{"compound": "BaSbO2Br", "space_group": "Cmcm, orthorhombic", "method": "the Bethe-Salpeter equation (on r2SCAN's bands)", "BSE binding energy of the lowest singlet exciton [eV]": 0.789, "splitting between the lowest singlet and the lowest bright exciton [meV]": 720, "ΔEST [meV]": 357.7}
{"compound": "HgBeCl3", "space_group": "C2/m, monoclinic", "method": "the Bethe-Salpeter equation (on r2SCAN's bands)", "BSE binding energy of the lowest singlet exciton [eV]": 1.066, "splitting between the lowest singlet and the lowest bright exciton [meV]": 0.000, "energy spacing from the lowest singlet exciton (S1) to the first nondark one [meV]": 0.000, "total oscillator strength of the lowest bright exciton [per nm³]": 4.06, "polarization-maximized oscillator strength of the lowest bright excitonic transition [per nm³]": 12.2, "ΔEST [meV]": 550.0}